Calculated properties

amorphous Ga-Zn mixed oxide with a molar Ga-to-Zn ratio of 1:5, 9 O atoms (those within 4 Å of the defect) at an O vacancy (charge +2; the missing O was bonded to 4 Zn; nearest metals Zn at 2.1 Å, Zn at 2.4 Å, Zn at 2.6 Å, Zn at 3.0 Å and Ga at 3.2 Å) by r2SCAN meta-GGA (remark: not checked against measurements; a learned potential made the glass; includes a lasting rearrangement of the glass; without the cell's charged background, about 0.2 eV higher per unit of positive charge) → average initial-state O 1s core-level binding energy shift relative to the same atoms in the defect-free structure 0.27 eV
Fe-on-In substitutional defect near the amorphous HfO₂/amorphous In₂O₃ heterointerface, in the amorphous In₂O₃, 3.0 Å away from interface 1 by TASK (remark: one site in one model; one charge is only metastable; the glass itself may hold the carrier; includes a wider rearrangement of the stack; involves a charge at which the stack's own anions bond to each other) → (+4/+3) charge transition level above the VBM of amorphous In₂O₃ -0.99 eV
amorphous Ga-Zn mixed oxide with a molar Ga-to-Zn ratio of 1:2, Zn atom (bonded to 4 O; to 3 O without the defect; 3.69 Å from the defect) at an O vacancy (charge +2; the missing O was bonded to 3 Zn; nearest metals Zn at 2.1 Å, Zn at 2.7 Å, Zn at 2.7 Å, Ga at 3.2 Å and Zn at 3.3 Å) by r2SCAN meta-GGA (remark: such values missed their lab check; a learned potential made the glass; includes a lasting rearrangement of the glass) → electric quadrupole interaction constant C_Q(⁶⁷Zn) 27.1 MHz, asymmetry η_Q of the quadrupole coupling tensor 0.19
TiB2 [P6/mmm], Au on Ti's site by optB86b-vdW on r2SCAN geometries (remark: not checked against measurements; may not be converged with the cell's size) → solution energy of Au relative to bulk Au and bulk Ti 7.44 eV
inward transport of N at the Al-terminated γ-TiAl(110) surface, indices of the four-atom cell, 1.5 N atoms/nm², from its most stable site on the surface to that up to 2.15 Å deep by RPBE on rescaled rev-vdW-DF2 geometries (remark: not checked against measurements) → overall activation barrier E_a (not ZPE-corrected) 1.63 eV
O-deficient site (V_O) with added N close to the a-SiO₂/a-InGaZnO₄ interface, in the amorphous InGaZnO₄, 6.3 Å away from interface 2 by HSE06 hybrid DFT (remark: one site in one model; a metastable level; the glass itself may hold the carrier; includes a wider rearrangement of the stack; this method missed its lab check) → (+2/+1) charge transition level above the VBM of amorphous InGaZnO₄ 2.39 eV
TaN [P-62m], Ru migration by the vacancy mechanism, on Ta's site, paired with a vacancy of Ta, rich limits set by the pure elements or spontaneous vacancies, ignoring other compounds by RPBE on r2SCAN geometries (remark: the same calculation in r2SCAN missed its lab check; may not be converged with the cell's size; diffusion in real samples may be far faster) → diffusion activation energy at the equilibrium vacancy concentration under Ta-rich conditions 5.34 eV, diffusion activation energy at the equilibrium vacancy concentration under N-rich conditions 3.37 eV
alpha-cristobalite SiO₂ (101) surface, single silanol coverage 4.9 /nm², reaction O-WCl4* + H2O + H2O → O-WCl3(OH)* + HCl + H2O (co-reactant's ligand exchange; following O-H* + WCl5 → O-WCl4* + HCl; the grafted W is bonded to one O and one OH of the surface), lateral cell area of 1.63 nm² by r2SCAN+rVV10 → zero-point correction to the co-adsorption energy of both molecules before reaction 0.20 eV, ZPE(separated products) − ZPE(separated reactants) -0.08 eV
amorphous multicomponent oxide with In, Ga and Zn cations in a mole ratio of 5:1:3, In atom (bonded to 6 O; 3.02 Å from the defect) at interstitial H (charge +1; as a hydroxyl; nearest metals Zn at 2.6 Å, In at 2.6 Å, In at 2.7 Å, In at 2.7 Å and In at 2.8 Å) by r2SCAN meta-GGA (remark: such values missed their lab check, which had only other elements; a learned potential made the glass) → nuclear quadrupole interaction constant C_Q(¹¹⁵In) 141 MHz, asymmetry η_Q of the quadrupole coupling tensor 0.26
bare TiN(100) surface, band of the Mo-O stretch of O bonded to Mo and Ti (mixed with the Ti-O stretch of O bonded to Mo and Ti; the lower in wavenumber of 2 such; one mode per cell) at the reacting site after the step MoO2Cl2 → MoO2Cl* + Cl*, A_cell = 1.2 nm² by r2SCAN+rVV10 (remark: the product may have lower forms) → mean length of the bonds involved in the stretch 1.870 Å, longitudinal interatomic force constant (Cartesian IFC) of the bond 18.6 eV/Å², proportion of the band due to the named motion 76 %
Si-on-Al substitutional defect near the amorphous Al₂O₃/amorphous SiO₂ heterointerface, d = 1.7 Å from interface 2 into a-Al₂O₃, local coordination 4 × O by r2SCAN meta-GGA (remark: one site in one model; a metastable level in HSE06; includes a wider rearrangement of the stack; not converged with the cell's size; an unsure charge correction; the same calculation in HSE06 missed its lab check) → (0/-1) charge transition level above the VBM of amorphous Al₂O₃ 2.88 eV
F/Si(100)-(2×1) (1 ML, one F per dimer atom), C atom (bonded to 3 H and N; C-N 1.45 Å; one of 3 alike) of intact adsorbed HfCp(NMe2)3, coverage 0.85 × 10¹⁴ cm⁻² by r2SCAN ΔSCF on r2SCAN+rVV10 geometries (remark: not checked against measurements; partly dissociated, with a bond stretched by over 18%; at best metastable, as a reacted form is lower) → ΔBE(C 1s) vs. C bonded to 3 H and 1 N in HfCp(NMe2)3(g) 0.79 eV, initial-state C 1s binding-energy shift vs. C bound to 3 H and N in gas-phase CpHf(NMe2)3 1.66 eV, electronic relaxation component of the C 1s core-electron binding energy (CEBE) shift from C coordinated by 3 H and one N in gas-phase (C5H5)Hf[N(CH3)2]3 -0.87 eV
amorphous Ga-Zn mixed oxide with a molar Ga-to-Zn ratio of 1:1, O atom (bonded to 1 Ga and 3 Zn; to 1 Ga and 2 Zn without the defect; 3.25 Å from the defect) at an O vacancy with one H 2.2 Å away (charge -1; as H on metal; the missing O was bonded to 2 Ga and 2 Zn; the metals nearest to the vacant site are Ga at 1.4 Å, Ga at 1.6 Å, Zn at 2.1 Å, Zn at 2.6 Å and Zn at 2.7 Å) by HSE06 on r2SCAN geometries (remark: such values missed their lab check; a learned potential made the glass; metals trap two of the electrons) → C_Q (e²qQ/h) of ¹⁷O 3.23 MHz
HF-assisted hydrolysis of the B–F bond of [BF₃-F]⁻ in aqueous solution, 3 extra explicit H2O, [etchant] = 1 M, direct route, no adduct by ωB97M-V/SMD//B3LYP-D4 (remark: this method missed its lab check) → G_rel of the reactant complex (RC) at 25 °C, with the infinitely separated reactants set to zero 26.4 kJ/mol, G_rel of the TS (B–O formation + B–F scission + 3 H transfers, 25 °C, zero at isolated reactants) 139.0 kJ/mol, relative free energy of the product complex (PC) at 25 °C, with the sum of the isolated reactants set to zero 48.3 kJ/mol
Ge vacancy near the interface of pseudomorphic Si on Si0.75Ge0.25(001), interface 1, 2.1 Å into Si₀.₇₅Ge₀.₂₅, 4×Si coordination by HSE06 hybrid DFT (remark: one site in one model; shallow levels aren't counted; a nearby site is lower; a lower state of another sort isn't counted) → energetically favoured charge state with E_F at the top of the Si₀.₇₅Ge₀.₂₅ valence band 1 e, charge state with the lowest formation energy for E_F at the CBM of Si₀.₇₅Ge₀.₂₅ -2 e
RhSi [Pnma], Sc on Rh's site by r2SCAN meta-GGA → net Bader charge of scandium 1.53 e, magnetic moment on the Sc atom 0 Bohr magnetons, relaxation volume 8.5 Å³, d_min(Sc-Si) 2.59 Å, d_min(Sc-Rh) 2.81 Å